Calculated properties

MnP-type RuP was studied in RPBE//rev-vdW-DF2 (remark: not checked against measurements; has imaginary modes), where its free energy of formation from the elements (solid Ru + black phosphorus) at 200 °C, harmonic approximation equals -0.565 eV atom⁻¹, its free energy of formation from the elements (solid Ru + black phosphorus) at 300 °C, harmonic approximation equals -0.568 eV atom⁻¹ and its free energy of formation from the elements (solid Ru + black phosphorus) at 400 °C, harmonic approximation equals -0.570 eV atom⁻¹.
Within RPBE//rev-vdW-DF2, an adlayer of CO on Ir(111) (1.03 nm² cell) (remark: at best metastable in rev-vdW-DF2; a forced packing, past saturation) is found to have a mean adsorption energy per adsorbate at 18.4 per nm² (negative values mean binding) of 0.21 eV.
Within r2SCAN+rVV10, the reaction Si-O + H2O → Si-OH + H-O of one molecule with one Si-O bond in densified a-SiO₂ (at one 1.63 Å bond picked as typical, with the attacked Si bonded to 4 O, and the leaving O to 2 Si at an angle of 131° to the bond) (remark: the glass is a bond-switching model; other bonds change too) is found to have a ΔZPE of the pre-reaction complex (vs. free molecule + bare glass) of 0.15 eV.
gaseous Ir(Me-amd)2 (name: bis(N,N'-dimethylacetamidinato)iridium) was studied in ωB97M-V//ωB97X-D3(BJ) (remark: a ground state's spin is unsure), where its positive-ion energy change on relaxing from the neutral's geometry equals -0.19 eV.
the aqueous cleavage of the Si-O bond of Si(OH)-O at a corner of the cube Si8O12, whose other corners bear H (a cluster model of SiO2) by HF (3 further explicit waters, etchant at 1 mol/L, associative path) was studied in LC-ωPBE-D3(BJ)/SMD//B3LYP-D4 (remark: this method missed its lab check), where its ΔG(separated reactants → reactant complex) at 25 °C equals 18.4 kJ/mol, its Gibbs free energy of the intermediate (adduct) relative to the separated reactants at 25 °C equals 24.4 kJ/mol, its G_rel of transition state 2 (H transfer and Si–O bond rupture, 25 °C, zero at the isolated reactants) equals 62.0 kJ/mol and its product-complex free energy at 25 °C, referenced to the free reactants equals 16.4 kJ/mol.
An O atom (neighbours Ga at 1.82 Å (which has 4 O), Zn at 2.06 Å (4 O), Zn at 2.06 Å (4 O), In at 2.33 Å (5 O); 3.4 Å from the defect) at an O vacancy holding one H (charge +1; as H on metal; the missing O was bonded to 3 In; nearest metals In at 2.0 Å, In at 2.5 Å, Zn at 2.8 Å, In at 2.9 Å and In at 3.3 Å) in amorphous indium gallium zinc oxide with an atomic ratio of In:Ga:Zn = 4:2:3 was studied in HSE06 on r2SCAN geometries (remark: such values missed their lab check; a learned potential made the glass), where its ¹⁷O quadrupole coupling constant (C_Q) equals -3.00 MHz and its asymmetry parameter of the nuclear quadrupole interaction equals 0.81.
the gas-phase reaction Ru(dmpd)2 → Ru(CH3C(CH2)CHC(CH2)CH2)(dmpd) + H (dmpd: 2,4-dimethylpentadienyl) was studied in optB88-vdW//PBE0-D3(BJ) (remark: not checked against measurements), where its ΔH_rxn at 298 K equals 372.2 kJ/mol.
a V_O defect in the vicinity of the interface between HfO₂/SiO₂ and Si₀.₅Ge₀.₅(001) coherently strained to Si (0.1 Å into the amorphous SiO2 from interface 1, the upper (001) face of Si0.5Ge0.5 against SiO2, at a site bonded to 2 Si) was studied in hybrid DFT (HSE06) (remark: one site in one model; this method missed its lab check), where its isotropic 29Si hyperfine parameter at the most spin-polarized atom in charge state -1 equals -388.4 MHz.
Within PBEsol (partly with r2SCAN force constants) + T-matrix and Boltzmann transport, hydrogen at the arsenic position in cubic BAs (neutral, H relaxed off the site, 1e20 defects/cm³) (remark: the same calculation in r2SCAN missed its lab check; from a small supercell, whose images affect the defect strongly) is found to have an average defect scattering rate of 1.5 THz phonons from the force-constant difference alone of 2.2 ns⁻¹, an average defect scattering rate of 2 THz phonons from the force-constant difference alone of 130 ns⁻¹, an average defect scattering rate of 3 THz phonons from the force-constant difference alone of 42 ns⁻¹, an average defect scattering rate of 4 THz phonons from the force-constant difference alone of 100 ns⁻¹, an average defect scattering rate of 6 THz phonons from the force-constant difference alone of 85 ns⁻¹ and an average defect scattering rate of 8 THz phonons from the force-constant difference alone of 71 ns⁻¹.
the gas-phase dissociation Me-amd⁺ (rearranged) → CH3NC(CH3)N⁺ (rearranged) + CH3 (parent molecule: the neutral radical of the N,N'-dimethylacetamidinato ligand) was studied in ωB97M-V//ωB97X-D3(BJ) (remark: not checked against measurements), where its reaction energy for dissociation at 0 K equals 1.63 eV.
Within transition-state theory on rev-vdW-DF2//r2SCAN+rVV10, the reaction [CH3O3S]* + MoCl5 → Cl* + [CH3O3S]MoCl4* at a full inhibitor layer of methanesulfonic acid (bound by MeSO3H → CH3SO3* + ½ H2; 5.9 per nm²) on bare Mo(110) surface (1.54 nm² cell, gas at 10 Pa) (remark: not checked against measurements; each molecule is taken to wait as the bound ion; from a constrained structure, not a true saddle; includes a rearrangement of the surface; the top may be a constrained point on the way into the layer; with estimated vibrations) is found to have a log10 kr (reverse reaction, kr in s⁻¹) at 400 °C of 12.2.
The etch step (*N)ZrF3 + H2O(g) → *NH + ZrF3(OH)(g) (H2O breaking the last Zr-N back bond; once the site has reacted with 2 HF; Zr in place of the reacting Si atom; the site also has a dative bond to *NH2) on NH₂/NH-terminated β-Si₃N₄(0001) (6.0 NH₂/nm², 6.0 NH/nm²) (1.50 nm² cell) was studied in r2SCAN+rVV10 (remark: this method missed its lab check on barriers), where its intrinsic activation barrier (referenced to the adsorbed reactants) equals 0.63 eV, its barrier height relative to the separated reactants equals 0.01 eV, its Ea,rev (from adsorbed products) equals 1.02 eV and its largest forward energy span between any two states of the reaction profile, including desorption equals 1.87 eV.
NHCHCHN* on Al/Ni-terminated NiAl(110) was studied in rev-vdW-DF2, where its net adsorbate charge (Bader partitioning of the electron density) equals -1.66 e, its ΔΦ_ads at an area of 0.94 nm² per adsorbate equals -0.68 eV and its highest harmonic vibrational frequency of the adsorbate equals 3471 cm⁻¹.
A surface Ga atom (bonded to 3 O, and to Cl of the adsorbate; 0.1 Å above the adsorbate-free surface's top heavy atom; one of 2 alike) beside the adsorbed product of the step HfCl4 → HfCl3* + Cl* on β-Ga₂O₃ (010) surface without adsorbates (coverage 0.73 per nm²) was studied in HSE06 ΔSCF on r2SCAN+rVV10 geometries (remark: its lab check passed, but had no case like this; the surface is metastable, as it has a lower form; its calibration, in a metal, may not carry over; the product may have lower forms), where its Ga 2p3/2 core-electron binding energy (CEBE) from the adsorbate-free substrate's vacuum level on a scale anchored to one measured line equals 1123.37 eV.
Iridium at the carbon position in beta-SiC (charge +1, no free-carrier scattering, 1e20 defects/cm³, 300 K, relaxation-time approximation) was studied in HSE06 (partly with r2SCAN force constants) + T-matrix and Boltzmann transport (remark: the same calculation in r2SCAN missed its lab check on dopants that give free carriers; the defect's scattering is probably a little low; from a small supercell, whose images affect the defect strongly), where its frequency below which phonons contribute 50% of κL equals 5.9 THz and its phonon MFP at 50% thermal conductivity accumulation equals 150 nm.
Within DFT-PBEsol, rock-salt GaN doped with 25 at.% In (cation basis) (stress-free, one quasi-random Ga36In12N48 cell) (remark: the same calculation in r2SCAN+rVV10 missed its lab check) is found to have an E − Ewz of 751.9 meV per formula unit.
Within rev-vdW-DF2, the reaction CH2CO* → CHCO* + H* on Ru(10-15) is found to have a breaking C-H bond distance at the TS of 1.48 Å, a TS imaginary mode frequency with a frozen slab (absolute value) of 798 cm⁻¹, a Q_ads^TS (Bader, net) of -0.96 e and a ZPE(TS) − ZPE(reactant state) of -0.14 eV.
BH3 adsorbed on hydroxylated α-Al2O3(0001), with 15.3 bridging OH per nm² (coverage 0.73 per nm², intact) was studied in r2SCAN+rVV10, where its shortest B_ads–O_surf bond distance equals 1.58 Å and its largest B-H bond length change, adsorbed minus free molecule equals 0.030 Å.
A gold interstitial in ordered Ge₀.₂₅Si₀.₇₅ (P4̄m2) (an ordered alloy, in the growth that favours it most, with chemical potentials relative to the elements of -0.02 eV for Au) was studied in r2SCAN with HSE06 band edges (remark: a lower state may be missing; not checked against measurements), where its defect formation energy at the valence band maximum (q = +1) equals 2.22 eV, its defect formation energy at the valence band maximum (q = 0) equals 2.96 eV, its defect formation energy at the valence band maximum (q = -1) equals 3.86 eV and its defect formation energy E^f for a mid-gap Fermi level equals 2.68 eV.
the reaction of adsorbed N,N'-dimethylacetamidinate with adsorbed NH₃ to give adsorbed N,N'-dimethylacetamidine and adsorbed NH₂ on Rh(111) (HMe-amd: N,N'-dimethylacetamidine, Me-amd: N,N'-dimethylacetamidinate) was studied in optB88-vdW//rev-vdW-DF2 (remark: not checked against measurements), where its surface reaction energy ΔE, each adsorbate in its own cell equals 0.26 eV.
One Kr atom in amorphous sp²-bonded BN (at one cell's lowest site, centred 3.07 Å from the nearest atom of the undisturbed glass, closest contact Kr to B 3.14 Å, at rest) was studied in r2SCAN+rVV10 (remark: the glass is a bond-switching model), where its Bader charge on Kr equals 0.00 e, its displacement of the most displaced atom of the amorphous host equals 0.08 Å and its glass deformation energy E_def equals 0.03 eV.
ZrB₂ (P6/mmm) (AlB2-type structure, in shear on (10-10) along [-12-10], other stresses relaxed) was studied in DFT (r2SCAN), where its smallest boron–boron separation at maximum stress between atoms that were neighbours at zero strain equals 1.69 Å, its max. B-B interatomic distance at max. stress (zero-strain neighbor list) equals 2.14 Å, its shortest interatomic distance d(Zr–B) at the highest stress for pairs that were neighbours before straining equals 2.48 Å and its longest Zr-B distance at maximum stress among pairs that are neighbours in the undeformed lattice equals 2.62 Å.
Within DFT (LDA), a vdW bilayer with a WSe₂ lower layer and a WSSe upper layer (inner Se, central W, outer S) stacked AbA CaC (sites lettered from the bottom, anions in capitals, strained to a common lattice) (remark: not checked against measurements) is found to have a valence band edge Ev relative to the vacuum above the top surface of -5.852 eV and a conduction band minimum relative to the top vacuum level of -4.516 eV.
An In atom (with a share of the trapped electrons; neighbours O at 2.16, 2.18, 2.18, 2.27 and 2.30 Å; nearest metal In at 3.08 Å; 2.84 Å from the defect) at interstitial H (charge -1; as a hydroxyl; nearest metals In at 2.7 Å, In at 2.8 Å, In at 2.8 Å, In at 2.8 Å and In at 2.9 Å) in amorphous indium-zinc oxide (5:1 In:Zn) was studied in DFT (r2SCAN) (remark: such values missed their lab check, which had only other elements; a learned potential made the glass; metals trap two of the electrons, and in HSE06 such forms are almost never as stable as charge +1; includes a lasting rearrangement of the glass), where its ¹¹⁵In C_Q equals 122 MHz and its asymmetry parameter of the nuclear quadrupole interaction equals 0.65.
Within r2SCAN-D4/SMD//B3LYP-D4 with no outer waters, the solution-phase exchange [SiO(OH)₃]⁻ + C₂H₄O₃ ⇄ [Si(C₂H₂O₃)(OH)₃]⁻ + H₂O (solvent: water) (ligand, in any protonation state: glycolate) (remark: not checked against measurements, and ωB97M-V/SMD's mean absolute error on binding constants is 8.1 log units) is found to have a logarithmic equilibrium constant log K at 25 °C of 9.7.
gaseous IrI(CO)2 (name: dicarbonyliodoiridium) was studied in binary-encounter-Bethe (BEB) theory on Hartree-Fock orbitals with an ωB97M-V threshold (remark: not checked against measurements; Hartree-Fock's electronic state may differ from DFT's), where its total electron impact ionisation cross-section at 70 eV equals 14.8 Å², its total electron impact ionisation cross-section at 100 eV equals 14.5 Å², its total electron impact ionisation cross-section at 200 eV equals 11.7 Å², its total electron impact ionisation cross-section at 500 eV equals 7.00 Å² and its total electron impact ionisation cross-section at 1000 eV equals 4.29 Å².
Within TASK on r2SCAN geometries, β-Ga₂O₃:S (C2/m) with [S] = 1.6×10²¹ cm⁻³ (2.78% of the O sites) (periodic array of neutral dopants, site beside 3 Ga (1 of them tetrahedral), at the undoped r2SCAN lattice, no spin-orbit coupling) (remark: not checked against measurements) is found to have a relative conduction band velocity at EF assuming one electron per dopant (doped over undoped, with the dopant-array band-folding correction) of 1, a spectral weight of the unfolded conduction band at the level corresponding to one electron per dopant of 96 %, a S character of the conduction band at the Fermi level corresponding to one electron per dopant of 1.6 % and a wavefunction weight of the undoped conduction band on the replaced atom, at the nominal Fermi level for one electron per impurity atom of 1.4 %.
vapor-phase SiF₂ insertion into a bond of WOCl₄ producing WO(SiClF₂)Cl₃ was studied in PBE0-D3(BJ)//ωB97X-D3(BJ) (remark: the same calculation in ωB97M-V missed its lab check on transition metals' reaction enthalpies), where its heat of reaction ΔH at 298 K equals -171.7 kJ/mol.
The reaction MoO2Cl2 → MoO2Cl* + Cl* at a full inhibitor layer of butylphosphonic acid (bound by BuPO3H2 → PC4H10O3* + ½ H2; 5.4 per nm²) on bare W(110) surface (1.48 nm² cell) was studied in optB88-vdW//r2SCAN+rVV10 (remark: not checked against measurements; an inhibitor lifts off the surface, over an unknown barrier; from a constrained structure, not a true saddle; includes a rearrangement of the surface; the inhibitors move aside, over an unknown barrier; the top may be a constrained point on the way into the layer), where its TS energy relative to separated reactants equals 0.36 eV.
One Ne atom in non-crystalline HfSiO₄ (at one cell's lowest site, centred 2.74 Å from the nearest atom of the undisturbed glass, closest contact Ne to O 2.75 Å) was studied in r2SCAN+rVV10 (remark: not checked against measurements; a learned potential made the glass), where its gas insertion energy E_ins (w.r.t. the free gas, negative for binding) equals -0.15 eV and its ZPE correction to the solution energy equals 0.02 eV.
The vacancy–hafnium complex (V_Zn–Hf_In) in InGaZnO₄ (P2/m) (Ga and Zn ordered in rows, charge 0, spin 1/2, on the In site with 6 O at a mean 2.19 Å, about C1 symmetry, nucleus: O with 2 Ga at 1.86 to 2.18 Å and 2 Zn at 2.01 to 2.02 Å, 2.53 Å from the atom with the most spin) was studied in hybrid DFT (HSE06) (remark: this charge is never the stable one), where its isotropic part of the ¹⁷O hyperfine tensor equals -13.0 MHz, its ¹⁷O anisotropic HFCC A_aniso (A∥ = A_iso + 2A_aniso) equals -14.4 MHz, its eQV_zz/h at the ¹⁷O nucleus equals -2.81 MHz, its nuclear quadrupole coupling asymmetry η equals 0.27, its net spin within the atom's Voronoi cell equals 0.079 electrons and its PAW-sphere s spin population of the atom equals 0.002 electrons.
An O atom (of a hydroxyl; neighbours Zn at 1.94 Å (which has 4 O), In at 2.23 Å (6 O), Ga at 2.33 Å (5 O); H at 0.980 Å; 0.98 Å from the defect) at interstitial H (charge -1; as a hydroxyl; nearest metals Zn at 2.5 Å, Ga at 2.9 Å, In at 2.9 Å, Ga at 2.9 Å and In at 3.0 Å) in amorphous indium gallium zinc oxide with an atomic ratio of In:Ga:Zn = 3:1:2 was studied in LAK ΔSCF on r2SCAN geometries (remark: a learned potential made the glass; it may ionize in a larger cell; metals trap two of the electrons, and in HSE06 such forms are almost never as stable as charge +1; without the cell's charged background, about 0.2 eV higher per unit of positive charge), where its O 1s core-level binding energy shift relative to the O average in the defect-free film equals 1.73 eV.